Calculated properties

ordered In0.25Ga0.75Te0.5Se0.5 (R3m); rVV10; energy of formation: -0.38 eV per atom
ordered KBaAs0.75P0.25 (P-43m); r2SCAN meta-GGA; energy of formation: -0.95 eV per atom
Zr2PtPd (Amm2); vdW-DF2; energy of formation: -0.89 eV per atom
Ta2NbRu6Pt3 (C2/m); DFT (PBEsol); energy of formation: -0.45 eV per atom